When Re-for-Ti substitution in amorphous Ti42Si8N50 (mean across local environments, one per site) is calculated with r²SCAN (remark: not checked against measurements; a learned potential made the glass; the electronic state varies in some hops; sites were chosen for an easy hop of the host's atom), the barrier to jump into a neighbouring Ti vacancy is 1.64 eV.